When an Au$_{Sn}$ center in cassiterite (tin dioxide) (charge -1, spin 1, about D2h symmetry, nucleus: Sn with 6 O at 2.02 to 2.08 Å, 3.73 Å from the atom with the most spin, mean of 4 alike) is calculated with DD-PBE0 on HSE06 geometries (remark: the ground state is unsure; the isotropic part lacks core polarization), the isotropic ¹¹⁹Sn hyperfine coupling a is -47.0 MHz and the axial ¹¹⁹Sn hyperfine coupling b (A∥ = a + 2b) is -3.33 MHz.